{"compound": "β-Si3N4(0001) with surface group densities of 6.0 nm⁻² (OH) and 6.0 nm⁻² (NH)", "system": "reaction Mo(PhEt)2 → Mo(PhEt)* + PhEt (Mo(PhEt)2 = bis(ethylbenzene)molybdenum), simulation cell cross-section 1.50 nm²", "method": "HSE06-D3(BJ)//r2SCAN+rVV10", "remark": "r2SCAN+rVV10 missed its lab check on barriers; a higher saddle may lie on the way; a lower path may exist; the slab has a lower form", "activation barrier (from the adsorbed state) [eV]": 2.32, "transition-state energy (relative to the separated reactants) [eV]": 1.33}